Simulation summary

With r2SCAN on HSE06 geometries, we obtain for Hf on Al's site next to La on Al's site in α-Al2O3 [R-3c] (charge +2, spin 1/2, about C1 symmetry, nucleus: Al with 6 O at 1.78 to 2.03 Å, 1.97 Å from the atom with the most spin) a ²⁷Al nuclear quadrupole coupling constant (NQCC) of 5.15 MHz and an atomic spin population (Voronoi partitioning) of -0.006 electrons.
With hybrid DFT (HSE06), we obtain for Ga on Al's site next to Zn on Al's site in wurtzite AlN [P63mc] (charge +1, spin 1, about Cs symmetry, nucleus: Al with 4 N at 1.87 to 1.91 Å, 1.91 Å from the atom with the most spin, mean of 2 alike) a ²⁷Al nuclear quadrupole coupling constant (NQCC) of 4.82 MHz, an asymmetry of the EFG tensor of 0.45, an atomic spin population (Voronoi partitioning) of -0.003 electrons, a PAW-sphere s spin population of the atom of -0.003 electrons, an atomic p spin population ρp (PAW sphere) of -0.003 electrons and a d-orbital spin population in the atom's PAW sphere of 0.003 electrons.